Simulation summary

With r2SCAN meta-GGA, we obtain for the point defect P_Te in tetragonal InTe [I4/mmm] (25% P-doped, under +1% (001) epitaxial strain) a near-Fermi-level density of states (DOS, window half-width ≈ 0.4 eV) of 0.348 states/eV per atom.
With DFT (PBEsol), we obtain for tetragonal RbTlO(100) [P4/nmm] (5.1 Å thick film) an ionisation energy of 3.70 eV.